Q: What does r2SCAN+D4 give for TmBiTe₃ (#160)?
A: The heat of formation is -0.93 eV per atom.